First-principles data

HSE06 gives PdNiF6 (#148) (+1.5% shear strain between [0001] and [11-20]) a nearest-neighbor distance averaged over all atoms of 1.915 Å, a minimum distance from Pd to its nearest neighbors of 1.903 Å and a distance from Pd to its farthest first-shell neighbor of 1.907 Å.
r2SCAN predicts that Ba2NiGe (#160) (on the lattice of Ba2PdGe) has a nearest-neighbor distance averaged over all atoms of 2.964 Å and a mean bond length between the Ni site and its 3 nearest neighbours of 2.617 Å.